Simulation summary

Ba2TiMoO6 (space group I4/mmm), neutral Ba vacancy, 30-atom cell / DFT (r2SCAN) / average outward movement of the atoms coordinating the defect site 0.015 Å / maximum change in position of a host atom 0.103 Å
V2Mo2S3Te5 (space group P3m1, #156), neutral tellurium vacancy defect (site 5 of 5), 36 atoms/cell / r2SCAN+rVV10 / average outward movement of the atoms coordinating the defect site 0.265 Å / maximum change in position of a host atom 1.131 Å
ScGe2TaO8 (space group I-4m2, #119), neutral germanium vacancy defect (site 1 of 2), 24 atoms/cell / DFT (r2SCAN) / average outward movement of the atoms coordinating the defect site 0.096 Å / maximum change in position of a host atom 0.115 Å
ScTi2InC (space group P4/mmm), neutral In vacancy, 30-atom cell / DFT (r2SCAN) / average outward movement of the atoms coordinating the defect site 0.009 Å / maximum change in position of a host atom 0.190 Å